Calculated properties

single adatom of W on Cu(111) with one quarter of its top-layer sites taken by Ni
functional: r²SCAN+rVV10
remark: the added element's arrangement is assumed
ΔE for adatom–surface atom exchange: -2.020 eV

adsorbed Cu monomer on a pseudomorphic Ni double layer on Ru(0001)
functional: PBEsol
remark: the adatom is metastable, as it's lower once it enters or rearranges the surface; it's partly embedded in the top layer; the added element's arrangement is assumed
ΔE for adatom–surface atom exchange: -0.098 eV

single adatom of W on Ta(110) with one quarter of its top-layer sites taken by Cr
functional: PBEsol
remark: the added element's arrangement is assumed
ΔE for adatom–surface atom exchange: -0.153 eV